Calculations on the reaction Al-O-H* + Zr(NMe2)4 → Al-O-Zr(NMe2)3* + HNMe2 (next cycle's ligand exchange; following O-H* + AlMe3 → O-AlMe2* + CH4 and then O-AlMe2* + H2O → O-AlMe(OH)* + CH4 and then O-AlMe(OH)* + H2O → O-Al(OH)2* + CH4; the grafted Al is bonded to one O and one OH of the surface) on (101) face of α-cristobalite (SiO2) bearing 4.9 single silanols (≡Si–OH) per square nanometre (1.63 nm² cell) with HSE06-D3(BJ)//r2SCAN+rVV10 with a ωB97M-V cluster correction (remark: r2SCAN+rVV10 missed its lab check on barriers; a lower path may exist; other bonds change too; the starting surface has a lower form) yield an energy barrier relative to the adsorbed reactants of 0.65 eV, a ΔE_TS (vs. separated reactants) of -1.73 eV, a backward activation energy from the adsorbed product complex of 1.39 eV and a maximum rise in energy from any state to a later one on the full reaction and desorption profile of 1.86 eV.